Computed values

amorphous Si$_3$N$_4$ surface with 4.3 NH$_2$ nm⁻² and 4.3 NH nm⁻², reaction N-H* + MoO2Cl2 → N-MoO2Cl* + HCl at a full inhibitor layer of dichlorodimethylsilane (bound by SiMe2Cl2 + H* → SiC2H6Cl* + HCl; 2.6 per nm²), less one molecule per cell,, 1.16 nm² cell, gas at 10 Pa by transition-state theory on rev-vdW-DF2//r2SCAN+rVV10 (remark: not checked against measurements; from a constrained structure, not a true saddle; its edge-sharing tetrahedra may be unusually reactive; one patch of a glass that a learned potential made; the products lie above the transition state; the slab has a lower form; with estimated vibrations) -> Arrhenius activation energy referenced to the adsorbed state at 400 °C 0.71 eV, log10 of the rate constant from the adsorbed state in s⁻¹ at 400 °C 7.9, log10 of the reactive uptake coefficient at 400 °C -3.9
reaction AlCpI2* → AlI2* + (Cp)* on Al/Rh-terminated RhAl(110) by harmonic transition-state theory on r2SCAN+rVV10//rev-vdW-DF2 (remark: the same calculation in rev-vdW-DF2 missed its lab check on barriers; close to its periodic image, so may depend on the cell's size; the barrier may be far too high, as the path may not begin at the reactant's lowest pose; only an estimate, as no saddle converged) -> lg(k$_{fwd}$/s⁻¹) at 200 °C -1.0, lg(k$_{fwd}$/s⁻¹) at 300 °C 1.7, lg(k$_{fwd}$/s⁻¹) at 400 °C 3.7, log10 of the fraction of gas-phase collisions with the surface that lead to reaction at 300 °C 0.0
alpha-Al2O3 [R-3c], vacancy of Al, net spin 3 μB at charge 0 and 2 μB at charge -1 by r2SCAN meta-GGA (remark: the spin is unsure; this method missed its lab check) -> charge-state transition level (-1/0) referenced to the VBM 0.79 eV, charge-state transition level (-1/0) under the CBM 6.36 eV
SiMeCl3 adsorbed on bare W(110), coverage 0.88 per nm², reacted: split into SiCH3 (on W) and 3 × Cl (on W), 3 Si-Cl bonds opened by r2SCAN+rVV10 (remark: this method missed its lab check; other products may be lower) -> ΔE$_{ads}$, reactive, from the gas phase (exothermic < 0) -5.26 eV
NiSi [Pnma], 0.2 at.% excess Si by RPBE + transition-state theory with r2SCAN vibrations (remark: the same calculation in r2SCAN missed its lab check on diffusion in compounds; a lower path may exist) -> diffusion activation energy Q in the a direction at 300 °C for net transport of entire formula units (not tracer diffusion) 2.39 eV, log10 D$_a$ of whole formula units (D$_a$ in cm²/s, net transport along a, not tracer) at 100 °C -34.7, log10 D$_a$ of whole formula units (D$_a$ in cm²/s, net transport along a, not tracer) at 300 °C -23.4, log10 D$_a$ of whole formula units (D$_a$ in cm²/s, net transport along a, not tracer) at 400 °C -20.3
gaseous MnO3Cl, name: chlorotrioxomanganese by binary-encounter-Bethe (BEB) theory on Hartree-Fock orbitals with an ωB97M-V threshold (remark: not checked against measurements; its ionization threshold is unsure; Hartree-Fock's electronic state may differ from DFT's) -> ⟨σ$_{ion}$ v⟩ for Maxwellian electrons at kT_e = 2 eV 7.1e-17 m³/s, ⟨σ$_{ion}$ v⟩ for Maxwellian electrons at kT_e = 3 eV 8.2e-16 m³/s, ⟨σ$_{ion}$ v⟩ for Maxwellian electrons at kT_e = 5 eV 7.1e-15 m³/s, ⟨σ$_{ion}$ v⟩ for Maxwellian electrons at kT_e = 10 eV 4.7e-14 m³/s
short-circuited Ru(0001)/Hf$_{0.5}$Zr$_{0.5}$O$_2$(111)/Ru(0001) capacitor with a polar Pca2_1 film, 6 cation planes thick, ordered alloy, hcp Ru strained to fit the film, abrupt single-domain model, polarization counted from cubic fluorite, polarized from bottom to top, with one O vacancy just above cation plane 1 from the bottom (by its place in the cubic fluorite), on a site that is fourfold in the bulk, one per 45 Å², neutral cell by PBEsol on r2SCAN+rVV10 geometries (remark: not checked against measurements) -> uncorrected energy cost of creating a vacancy, taking O$_2$ at 0 K as the reference state 4.55 eV
rearranged bare (010)-oriented beta-Ga$_2$O$_3$ surface that has adsorbed 0.7 × 10¹⁴ HCl molecules/cm², 1.37 nm² cell by r2SCAN+rVV10 (remark: a rebuilt layer, which a real surface needn't reach) -> Q$_{Bader}$ (mean) of added H bound to 1 O 0.65 e, mean H-O bond length for added H bonded to 1 O 0.995 Å
ZnO, Sb$_{Zn}$ center by DD-RSH-CAM (remark: a charge may not be stable) -> emission bandwidth at 300 K for hole capture by a center of charge +2 0.68 eV
gaseous CuBr2⁺, triplet, cation of: copper dibromide by B2GP-PLYP-D3(BJ)//ωB97X-D3(BJ) (remark: the singlet is spin-contaminated, so the true gap is probably about twice this; a ground state's spin is unsure) -> E$_{el}$(S = 0) − E$_{el}$(S = 1) 0.02 eV
polar orthorhombic (Pca2_1) Hf$_{0.5}$Zr$_{0.5}$O$_2$, Al on 6.25% of cation sites, Sc on 6.25% of cation sites, compensating O vacancies on 3.12% of O sites, stress-free, one quasi-random Hf14Zr14Al2Sc2O62 cell by r2SCAN+rVV10 (remark: a more distorted form of the stress-free polar phase is lower) -> mass density 7.711 g/cm^3, ω$_{eff}$ of the polar phonons 283 cm⁻¹
monoclinic Zr$_7$P$_4$ [C2/m, No. 12], r2SCAN structure, axes b < c < a by GGA-PBEsol -> average carrier speed at the Fermi level 2.36 ×10⁵ m/s
cristobalite-like GeSe$_2$ [I-42d, No. 122], Sn$_{Ge}$ center by HSE06 hybrid DFT (remark: a charge may not be stable; the host's gap may be too narrow) -> charge-state transition level (-2/0) referenced to the VBM 2.21 eV, charge-state transition level (-2/0) under the CBM 0.26 eV
C on As's site in free-standing monolayer arsenene (buckled honeycomb) by HSE06 hybrid DFT (remark: not checked against measurements) -> formation energy when neutral (from graphite and solid As) 3.13 eV, formation energy when neutral (with As from the monolayer itself and the rest from the elements) 3.10 eV
Si dangling bond with two Si and one O back bonds near the Si(001)/Al$_2$O$_3$ interface, 0.6 Å into the Si from interface 1, the upper (001) face of Si against Al2O3, total charge +1, reaction: Si-H + H in a bond of the channel → bare Si + H2 by HISS (remark: one path at one site in one model; an end point may not be fully relaxed; more than one step, with one saddle converged; the same calculation in HSE06 missed its lab check) -> transition-state energy E$_{TS}$ referenced to an isolated neutral DB, H$_2$(g) and a hole at the silicon valence band edge 0.20 eV
clean 2×1-reconstructed Si(001) surface, band of the Sn-H stretch of SnH3 bonded to Si (the lower in wavenumber of 2 such; one mode per cell) at the reacting site after the step SnH4(g) → SnH3* + H* (at the two atoms of one dimer (bare Si and bare Si)), 2.4 nm² cell by GGA-PBEsol (remark: the product may have lower forms) -> harmonic frequency 1818 cm⁻¹